{"compound": "bare RuAl(110)", "system": "surface Ru atom (bonded to 6 Al and 4 Ru, and to 2 C and Co of the adsorbate; 0.2 Å above the adsorbate-free surface's top heavy atom) beside intact adsorbed Co(CO)3(NO), coverage 1.00 per nm²", "method": "RPBE ΔSCF on r2SCAN+rVV10 geometries", "remark": "its lab check passed, but had no case like this; its calibration, in a metal, may not carry over; at best metastable, as a reacted form is lower", "Fermi-referenced Ru 3d5/2 XPS binding energy calibrated to a single measured peak [eV]": 279.31}
{"compound": "bare Ru(0001)", "system": "surface Ru atom (bonded to H and 9 Ru; level with the adsorbate-free surface's top heavy atom; one of 2 alike) beside reacted trisilylamine (split into H6NSi3 (on Ru) and 3 × H (on Ru)), coverage 0.99 per nm²", "method": "r2SCAN ΔSCF on r2SCAN+rVV10 geometries", "remark": "its lab check passed, but had no case like this; other products may be lower", "Fermi-referenced Ru 3d5/2 XPS binding energy calibrated to a single measured peak [eV]": 279.70, "ΔEB(Ru 3d5/2) relative to the substrate line [eV]": -0.30, "initial-state term of ΔEB(Ru 3d5/2) relative to the substrate line [eV]": -0.23, "ΔBE_final(Ru 3d5/2) vs. substrate peak [eV]": -0.07}